Simulation summary

Within RPBE, W3Mo2(010) (Fmmm) (8.9 Å slab) (remark: doubtful) is found to have a D(E) averaged from about 0.2 eV below to about 0.2 eV above EF of 0.824 states/eV per atom.
Within DFT (PBEsol), a (10-10) film of Ru (about 9 Å thick, with Pd for the outermost Ru) is found to have a D(E) averaged from about 0.2 eV below to about 0.2 eV above EF of 1.211 states/eV per atom.
Within DFT (PBE), Nb3Mo4(110) (C2/m) (4.4 Å slab) is found to have a D(E) averaged from about 0.2 eV below to about 0.2 eV above EF of 1.213 states/eV per atom.
Within DFT (PBE), MoSi3C4(11-20) (P3m1) (4.7 Å slab) is found to have a D(E) averaged from about 0.2 eV below to about 0.2 eV above EF of 0.290 states/eV per atom.
Y2BiO2(101) (I4/mmm) (11.1 Å slab) was studied in DFT-LDA (remark: doubtful), where its D(E) averaged from about 0.2 eV below to about 0.2 eV above EF equals 0.098 states/eV per atom.
An atomically thin sheet of In3Te4 (R-3m) (1-layer-thick film) was studied in DFT (PBE), where its D(E) averaged from about 0.2 eV below to about 0.2 eV above EF equals 0.195 states/eV per atom.
HfCoNiSi2 (I-4m2) was studied in DFT (PBEsol), where its D(E) averaged from about 0.2 eV below to about 0.2 eV above EF equals 0.751 states/eV per atom.
Within r2SCAN meta-GGA, Ca2Au2Pb(100) (P4/mbm) (4.0 Å slab) (remark: doubtful) is found to have a D(E) averaged from about 0.2 eV below to about 0.2 eV above EF of 0.508 states/eV per atom.
A thin (110)-oriented layer of KHg2 (thickness t ≈ 11 Å) was studied in r2SCAN meta-GGA (remark: doubtful), where its D(E) averaged from about 0.2 eV below to about 0.2 eV above EF equals 0.443 states/eV per atom.
Within r2SCAN meta-GGA, the (10-11) surface of hcp Y (P63/mmc) (13.6 Å film) is found to have a D(E) averaged from about 0.2 eV below to about 0.2 eV above EF of 1.994 states/eV per atom.
Within DFT (PBEsol), Nb2CTe(100) (Imm2) (4.8 Å slab) is found to have a D(E) averaged from about 0.2 eV below to about 0.2 eV above EF of 0.615 states/eV per atom.
Within DFT (PBE), TiSi (Cmmm) is found to have a D(E) averaged from about 0.2 eV below to about 0.2 eV above EF of 0.565 states/eV per atom.
A thin (111)-oriented layer of La3Mg (thickness t ≈ 9 Å) was studied in DFT-LDA, where its D(E) averaged from about 0.2 eV below to about 0.2 eV above EF equals 1.349 states/eV per atom.
fluorite-type cobalt disilicide (Fm-3m) was studied in WC, where its D(E) averaged from about 0.2 eV below to about 0.2 eV above EF equals 0.350 states/eV per atom and its mean magnitude of the group velocity on the Fermi surface equals 7.352 10⁵ m/s.
tellurium (Te) (Pm-3m) was studied in WC, where its D(E) averaged from about 0.2 eV below to about 0.2 eV above EF equals 0.575 states/eV per atom and its mean magnitude of the group velocity on the Fermi surface equals 15.65 10⁵ m/s.
Within DFT (PBEsol), HfZr3N4 (P-6m2) is found to have a D(E) averaged from about 0.2 eV below to about 0.2 eV above EF of 0.281 states/eV per atom.
Within PW91, hcp copper(0001) (12.6 Å slab) is found to have a D(E) averaged from about 0.2 eV below to about 0.2 eV above EF of 0.303 states/eV per atom.
A thin (100)-oriented layer of Pt2GeSi (~7 Å slab cut parallel to {110} of the tetragonal parent structure, with Zr occupying the outermost Ge sites) was studied in DFT (PBEsol), where its D(E) averaged from about 0.2 eV below to about 0.2 eV above EF equals 0.392 states/eV per atom.
Within optB88-vdW, ZrTaN2 (P-3m1) is found to have a D(E) averaged from about 0.2 eV below to about 0.2 eV above EF of 0.403 states/eV per atom and a mean magnitude of the group velocity on the Fermi surface of 4.960 10⁵ m/s.
Within DFT (PBEsol), the (0001) surface of hcp Au (P63/mmc) (12.0 Å film) is found to have a D(E) averaged from about 0.2 eV below to about 0.2 eV above EF of 0.323 states/eV per atom.
Within DFT (PBE), Tb3Al (Pm-3m) is found to have a D(E) averaged from about 0.2 eV below to about 0.2 eV above EF of 4.191 states/eV per atom, a mean magnitude of the group velocity on the Fermi surface of 0.785 10⁵ m/s, a spin polarisation near the Fermi level of -72.32 % and a largest atomic spin magnetic moment of 5.741 μB.
The (001) surface of α-Sr2CrO4 (I4/mmm) (19.1 Å film) was studied in DFT (PBEsol), where its D(E) averaged from about 0.2 eV below to about 0.2 eV above EF equals 0.411 states/eV per atom, its spin polarisation near the Fermi level equals 95.60 % and its largest atomic spin magnetic moment equals 1.767 μB.
Within DFT (PBEsol), CoAl5(001) (P2/m) (13.0 Å slab) is found to have a D(E) averaged from about 0.2 eV below to about 0.2 eV above EF of 0.538 states/eV per atom.
Within revPBE+D3(BJ), a (110)-oriented surface of silver (Ag) (4.2 Å slab) (remark: doubtful) is found to have a D(E) averaged from about 0.2 eV below to about 0.2 eV above EF of 0.314 states/eV per atom.